Computed values

AlBNSb (space group P-6m2, #187) by vdW-DF-cx -> volume 16.5 Å³ per atom